First-principles data

formula, symmetry, case, method, result
triclinic V2Si2O7, P-1, -, HSE06, calculated least direct gap 3.25 eV; density 3.80 g/cm³; energy above competing phases 61 meV/atom
L21 GaTaNi2(111), -, no spin, r²SCAN, surface energy 2.1 J/m²